Computed values

We ran RPBE on rescaled rev-vdW-DF2 geometries on the MnP-type RhSi(011) slab in which one Rh atom 0.5 Å below the Si-terminated surface is replaced by Sn (axes b < a < c, Sn relaxes off the site) (remark: the same calculation in rev-vdW-DF2 missed its lab check on pure metals; reference state: a whole plane shifted sideways, so it may depend on the slab's size) and found that its segregation energy ΔE_seg referenced to a like site 3.3 Å beneath the surface (negative values favour this site) is -1.58 eV.
When P replacing As at the coherent twin interface with (111) twin plane in BAs (space group F-43m) (a rotation twin, charge 0) is calculated with PBEsol on rescaled r²SCAN geometries (VASP) (remark: not checked against measurements), the ΔE_seg (site adjacent to the fault plane, nearest position, negative = segregation favored) is 0.035 eV and the minimum segregation energy among sites near the fault, negative if attractive is -0.001 eV.
When substitutional Tl on the In sublattice at an anti-phase boundary on (110) in InP (space group F-43m) (after sliding sideways from the ideal structure, charge 0) is calculated with PBEsol on r²SCAN geometries (remark: not checked against measurements), the ΔE_seg (site adjacent to the fault plane, nearest position, negative = segregation favored) is -0.250 eV.
We ran r2SCAN on the N vacancy at the intrinsic stacking fault on (111) in BN (space group F-43m) (charge +1) (remark: not checked against measurements) and found that its dopant segregation energy at the site closest to the fault plane, taken from the side of the polar fault with the lower dopant energy, negative values meaning segregation is favored is 0.226 eV and its dopant segregation energy at the most favorable site near the fault, taken from the side of the polar fault with the lower dopant energy, negative values meaning segregation is favored is 0.044 eV.